Within HSE, Fe on Ga's site next to Mg on Ga's site in beta-Ga2O3 in C2/m (charge +1, spin 3/2, on the Ga site with 6 O at a mean 2.00 Å and the Ga site with 6 O at a mean 2.00 Å, about C1 symmetry, nucleus: Mg with 6 O at 1.97 to 2.20 Å, part of the defect, 3.08 Å from the atom with the most spin) (remark: the ground state is unsure; the isotropic part lacks core polarization) is found to have an A_iso(²⁵Mg) of -0.64 MHz and a ²⁵Mg axial hyperfine parameter b (A∥ = a + 2b) of -0.24 MHz.

The C_{Si}–Mg_{Si} pair in 4H-carborundum (4H polytype, charge +1, spin 3/2, on the hexagonal site of Si and the quasi-cubic site of Si, about Cs symmetry, nucleus: Mg with 4 C at 2.13 to 2.24 Å, part of the defect, 3.02 Å from the atom with the most spin) was studied in r2SCAN on HSE06 geometries (remark: the isotropic part lacks core polarization), where its A_iso(²⁵Mg) equals 4.96 MHz and its ²⁵Mg axial hyperfine parameter b (A∥ = a + 2b) equals 0.79 MHz.